Computed values

1. TaNb7Ru (#44): r2SCAN meta-GGA density 9.888 g/cm³, mean distance to the nearest neighbour 2.796 Å, lattice constant a 3.270 Å, lattice constant b 9.769 Å, lattice constant c 9.801 Å, mean distance from Ta to its 8 nearest neighbours 2.840 Å
2. Sc3CuO6 (#2): HSE06 hybrid DFT density 4.509 g/cm³, mean distance to the nearest neighbour 1.947 Å, lattice constant a 3.264 Å, lattice constant b 5.138 Å, lattice constant c 6.613 Å, mean distance from Sc to its 6 nearest neighbours 2.145 Å
3. Ca4Fe4P4CN3 (#107): r2SCAN meta-GGA density 4.312 g/cm³, mean distance to the nearest neighbour 1.975 Å, lattice constant a 5.149 Å, lattice constant c 16.31 Å, mean distance from N to its nearest neighbour 1.641 Å, mean distance from C to its nearest neighbour 1.682 Å
4. Ti6ZnSn (P4/mmm): r2SCAN meta-GGA density 5.767 g/cm³, mean distance to the nearest neighbour 2.843 Å, mean distance from Sn to its 12 nearest neighbours 2.910 Å, mean distance from Zn to its 12 nearest neighbours 2.858 Å